* polar o-phase (Pca21) ZrO₂ (011) film with 8 layers of metal ions and vacuum on both sides, polar axis [001], coverage of 3 H₂O per 38 Å² on each face, with 1 H⁺ per 38 Å² shifted from the positive face to the negative face: one-shot HSE06 on r2SCAN+rVV10 orbitals and geometries (remark: not checked against measurements; some molecules are loosely bound and turn easily; sensitive to the arrangement of H; the k-mesh can miss a band edge) electron affinity (from the bulk band edge, polarization's positive face) 1.18 eV